CaTiGe2O7 (C2), P substituting for O (site 2 of 4), 1 in 21
functional: DFT (LDA)
net spin moment of the cell: 1 μB
largest spin moment on one atom: 0.713 μB

Cd6HgTe7 (cadmium mercury telluride) (R3m), neutral Cd_Te center (site 2 of 7), 42-atom supercell
functional: r²SCAN+D4
net spin moment of the cell: 0.000 μB
largest spin moment on one atom: 0.000 μB

Mg3GaAlN4 (magnesium gallium aluminum nitride) (Cc), neutral V_Ga center, 36-atom supercell
functional: DFT-PBEsol
remark: doubtful: the moment doesn't fit the electron count, so bands are partly filled on this k-mesh
net spin moment of the cell: 2.889 μB
largest spin moment on one atom: 0.330 μB

SrLaFeSnO6 (Pc), Mn_Fe center, site fraction 1/4
functional: r²SCAN+rVV10
remark: not the ground state
net spin moment of the cell: 19 μB
largest spin moment on one atom: 4.049 μB

CuAu-ordered CuInS2, Pt_In center, site fraction 1/8
functional: PBEsol+SOC
remark: doubtful
net spin moment of the cell: 0.245 μB
largest spin moment on one atom: 0.075 μB
largest orbital moment on one atom, in size: 0.027 μB

8H-SiC, Cd_Si center (site 3 of 4), 3.12% Cd substitution
functional: DFT-HSE06
remark: doubtful
net spin moment of the cell: 0.500 μB
largest spin moment on one atom: 0.087 μB

Sr2Sb2O7 weberite, N_O center (site 2 of 3), site fraction 1/28
functional: r²SCAN+rVV10
net spin moment of the cell: 1 μB
largest spin moment on one atom: 0.717 μB

MgPb2S2Se (P-3m1), neutral Pb-on-S antisite, 24-atom cell
functional: DFT-r2SCAN
remark: doubtful: the moment doesn't fit the electron count, so bands are partly filled on this k-mesh
net spin moment of the cell: 1.889 μB
largest spin moment on one atom: 0.477 μB

CaV2O6 (calcium vanadium oxide) (C2/m), Re_V center, 25% Re substitution
functional: DFT-PBEsol
net spin moment of the cell: 2 μB
largest spin moment on one atom: 0.469 μB

K2PbCr2O8 (potassium lead chromium oxide) (R-3m), neutral V_O center (site 1 of 2), 26-atom supercell
functional: DFT-r2SCAN
net spin moment of the cell: 2 μB

ordered Sc0.25In0.125Al0.625N (Pm), neutral V_Al center (site 2 of 5), 32-atom supercell
functional: DFT-r2SCAN
net spin moment of the cell: 3 μB
largest spin moment on one atom: 0.632 μB

SrB2MnO6 (R-3), neutral Mn interstitial, 40-atom cell
functional: r²SCAN+rVV10
net spin moment of the cell: 19 μB
largest spin moment on one atom: 4.143 μB

Zr2Co12Si7 (zirconium cobalt silicide) (P-6), Sb_Si center (site 1 of 3), site fraction 1/14
functional: DFT-r2SCAN
remark: doubtful: the moment doesn't fit the electron count, so bands are partly filled on this k-mesh
net spin moment of the cell: 10.21 μB
largest spin moment on one atom: 1.237 μB

Li2Ba2ZrS5 (C2/m), Ni substituting for Li, 1 in 6
functional: PBEsol+SOC
net spin moment of the cell: 1.007 μB
largest spin moment on one atom: 0.721 μB
largest orbital moment on one atom, in size: 0.145 μB

In3NPAs (Cm), neutral As interstitial, 36-atom cell
functional: DFT (LDA)
remark: doubtful: the moment doesn't fit the electron count, so bands are partly filled on this k-mesh
net spin moment of the cell: 0.886 μB
largest spin moment on one atom: 0.395 μB

YScO3 (yttrium scandium oxide) (Imma), Ba_Y center, 25% Ba substitution
functional: AM05
net spin moment of the cell: 0.958 μB
largest spin moment on one atom: 0.378 μB

Zn3Mo2O9 (zinc molybdenum oxide) (P21/m), Bi_Zn center (site 2 of 3), site fraction 1/6
functional: DFT-PBEsol
net spin moment of the cell: 1 μB

CsRbLi4Sb2 (Pmm2), neutral Rb interstitial, 32-atom cell
functional: DFT-r2SCAN
remark: doubtful
net spin moment of the cell: 0.000 μB
largest spin moment on one atom: 0.000 μB

perovskite NaUO3, Cl_O center (4-fold site), site fraction 1/24
functional: MS0
net spin moment of the cell: 9.001 μB
largest spin moment on one atom: 1.254 μB

La2FeCoO6 (lanthanum iron cobalt oxide) (R-3), Ge_Co center, site fraction 1/4
functional: PBEsol+SOC
net spin moment of the cell: 18.96 μB
largest spin moment on one atom: 3.629 μB
largest orbital moment on one atom, in size: 0.039 μB

Ga2Al5As4Sb3 (R3m), neutral V_Al center (site 4 of 5), 42-atom supercell
functional: DFT-PBEsol
remark: doubtful: it relaxed to a cell whose proportions differ from the given one's by over 8%
net spin moment of the cell: 0.558 μB
largest spin moment on one atom: 0.081 μB

SiO2 (C2/m), P_Si center (site 1 of 3), site fraction 1/12
functional: r²SCAN+rVV10
net spin moment of the cell: 1 μB
largest spin moment on one atom: 0.125 μB

AgNi2GaF8 (silver nickel gallium fluoride) (Cmmm), neutral Ga_Ni center, 24-atom supercell
functional: DFT-r2SCAN
net spin moment of the cell: 5.087 μB
largest spin moment on one atom: 1.685 μB

C3N (Cmmm), S_N center, 12.5% S substitution
functional: rVV10
net spin moment of the cell: 0.944 μB
largest spin moment on one atom: 0.353 μB